Simulation summary

According to hybrid DFT (HSE06), Ag3OsBr6Cl2 (C2/m) has a calculated band gap of 0.36 eV.